Calculated properties

revTPSS gives Bi₂PdCs₂ [Cmcm] (remark: doubtful: it includes the strain energy of another functional's geometry) a heat of formation of -0.38 eV atom⁻¹. OFR2 predicts that LaYCu2Ni2 [P-3m1] (remark: doubtful: it includes the strain energy of another functional's geometry) has a heat of formation of -0.28 eV atom⁻¹. rev-vdW-DF2 gives PtZrSnSe6 [P312] a heat of formation of -0.61 eV atom⁻¹. HSE06 predicts that Al₅Cu₃NiRu [P4mm] has a heat of formation of -0.50 eV atom⁻¹. r²SCAN+SOC predicts that MoW₂Si₂ [P4/mbm] has a heat of formation of -0.04 eV atom⁻¹. r2SCAN predicts that Be₄CsSb₃ [P4/mmm] has a heat of formation of -0.01 eV atom⁻¹. RPA@r²SCAN predicts that ZnAgAu₂ [P4/mmm] has a heat of formation of -0.17 eV atom⁻¹. HSE06 predicts that Sn₃GaPd₂Sc₃ [P-6] has a heat of formation of -0.82 eV atom⁻¹. SevenNet-0 (machine-learned potential) gives AuAgCu₈ [P2/m] a heat of formation of 0.06 eV atom⁻¹. HSE06 predicts that NiGe2 [C2/m] (remark: doubtful: it includes the strain energy of another functional's geometry) has a heat of formation of -0.08 eV atom⁻¹. optB86b-vdW gives Pb₇Nb₁₀ [P-31m] (remark: doubtful: it includes the strain energy of another functional's geometry) a heat of formation of 0.29 eV atom⁻¹. r2SCAN gives Ag2Cu5 [C2/c] a heat of formation of 0.11 eV atom⁻¹. LDA gives GaNa₃ [P4/mmm] a heat of formation of 0.05 eV atom⁻¹. HSE06 predicts that HfPd₂Ge₂ [I4/mmm] (remark: doubtful: it includes the strain energy of another functional's geometry) has a heat of formation of -0.59 eV atom⁻¹. MACE-MPA-0 (machine-learned potential) gives Mg₃CdO₄ [Pmm2] a heat of formation of -2.33 eV atom⁻¹. r2SCAN gives MgSn3S2Se2 [R-3m] a heat of formation of -0.66 eV atom⁻¹.